Calculated properties

Crystal, Case, Theory, Smallest bonded C–H distance [Å], Largest bond length d(C–H) [Å], Height z (z = 0 at the top heavy atom of the adsorbate-free surface) [Å]
Ru(0001)-(2×2) with 0.25 ML of O in hcp sites, "C atom (bonded to 3 H and Si; C-Si 1.90 Å) of intact adsorbed SiMe4, coverage 0.99 × 10¹⁴ cm⁻²", r2SCAN+rVV10, 1.09, 1.12, 1.5